Calculated properties

| compound | case | functional | remark | result |
|---|---|---|---|---|
| water-induced Ge–O bond scission in aqueous Ge(OH)3-OGe(OH)3 (a molecular model of GeO2) | associative mechanism, in pure water, 3 extra water molecules treated explicitly | LC-ωPBE-D3(BJ)/SMD//B3LYP-D4 | this method missed its lab check | overall free-energy barrier ΔG‡ (25 °C, largest climb from the reactants or any earlier minimum) 52.1 kJ mol⁻¹; log10 of the pseudo-first-order Eyring rate constant per bond in s⁻¹ at 25 °C in pure water 3.7 |
| the aqueous cleavage of the Si-O bond of SiF2-O in the ring SiF2O(SiH2O)4 (a cluster model of SiO2) by HF2⁻ | 3 further explicit waters, etchant at 1 mol/L, associative path | ωB97M-V/C-PCM//B3LYP-D4 | this method missed its lab check | overall free-energy barrier ΔG‡ (25 °C, largest climb from the reactants or any earlier minimum) 30.2 kJ mol⁻¹; log10(k_Eyring/s⁻¹) per bond at 25 °C with 1 mol/L etchant 7.5 |